CsBaPuCl6 (space group P-31c) by r2SCAN+rVV10 => nearest neighbours (Pu–Cl) 2.73 Å, nearest neighbours (Ba–Cl) 3.06 Å, nearest neighbours (Cs–Cl) 3.42 Å
AuTaF6 (space group R-3) by r2SCAN shifted to the HSE06 gap => refractive index at 589 nm (across c) 1.61, refractive index at 589 nm (along c) 1.66
ThBi (space group Pm-3m) by r2SCAN+rVV10 => mean Bader charge (Th) 1.35 e, mean Bader charge (Bi) -1.35 e
CsNaThBr6 (space group P-31c) by r2SCAN+rVV10 => field gradient Vzz (Br) 6.69 ×10²¹ V/m², field gradient's asymmetry (Br) 0.28, quadrupole coupling size (Br) 49.9 MHz, highest NQR line (Br) 25.3 MHz
FrNpTe2 (space group P63/mmc) by r2SCAN+rVV10 => net moment 1.00 μB per atom
SrGa2Te4 (space group I4/m) by r2SCAN+rVV10 => band centre from the valence band top (filled shells, Te 5p) -1.92 eV
AgIrF5 (space group C2/c) by r2SCAN => mean electron mass 13.00 electron masses
Sc2Ni3Pt3 (space group Pmmm) by r2SCAN => magnetisation 0.13 T, spin polarisation at Fermi level -67 %